Formula; Symmetry; System; Method; Remark; Result; measured
Nb3 S1 Se7 W1; P3m1, #156; -; r2SCAN+D3(BJ)-ATM+SOC; -; near-Fermi-level density of states (DOS, window half-width ≈ 0.4 eV) 0.555 states/eV per atom; -
B1 Hf5 N4; I4/m, #87; P = 3 GPa; r²SCAN; -; near-Fermi-level density of states (DOS, window half-width ≈ 0.2 eV) 0.240 states/eV per atom; -
Bi2 O1 Te2; Cmc21, #36; -; r²SCAN; -; E_form -0.5 eV per atom; -
HfO2; Pca21; +1% uniaxial strain along [100]; HSE06+BSE; -; n_BSE(589 nm) 2.246; unstrained HfO2 (phase not stated): refractive index = 1.95 (infrared)
Sc2Co3Al; R-3m; -; GGA-PBEsol; -; softest optical mode frequency at q = 0 (negative if unstable) 82.55 cm⁻¹; -
Li3SbS4 (lithium thioantimonate); P-43m, #215; biaxial ε∥ = -0.5%, (001) plane; r²SCAN; -; "softest optical mode frequency at q = 0 (negative if unstable) 125.5 cm⁻¹; mean electronic dielectric constant ε∞ 4.184; direction-averaged n(0) 2.046"; -
Al1 F6 Sc1; R-3, #148; -; HSE06+BSE; -; "electron–hole binding energy of the lowest direct excitonic state 3.091 eV; energy of the lowest optically active exciton 6.927 eV; n_BSE(589 nm) 1.458"; -
Al2 Ni1 Pt1; P4/mmm, #123; -0.8% strain applied along the [001] axis; HSE; without LO-TO splitting; highest phonon wavenumber at q = 0 (without LO–TO splitting) 339 cm⁻¹; -